amorphous SiO$_2$ with 4.1 OH per 100 Å² of surface, NH3 adsorbed on a full inhibitor layer of acetic acid (bound by AcOH + OH* → C2H3O2* + H2O; 3.4 per nm²), 1.45 nm² supercell, gas pressure 10 Pa by transition-state theory on r2SCAN+rVV10 (remark: this method missed its lab check on layers' densities and losses; one patch of a glass that a learned potential made; the slab has a lower form) -> log10 of the equilibrium fractional coverage by the intact molecule at 250 °C, ignoring reactions -6.7